| Formula | Case | Method | min. d(Cl–Zn), adsorbate Cl to surface Zn [Å] | min. d(Zr–O), adsorbate Zr to surface O [Å] | Largest Zr-Cl bond length change upon adsorption [Å] |
|---|---|---|---|---|---|
| ZrCl4/wz-ZnO(10-10) (clean) | coverage 0.75 per nm², intact | r2SCAN+rVV10 | 2.32 | 2.02 | 0.282 |